Simulation summary

- C8 Cs1 Te1 (001) surface (#2): r²SCAN surface energy σ 0.04 J m-2
- La1 N10 Ta3 Ti3 (#38): r²SCAN average volume per atom 12.3 Å³/atom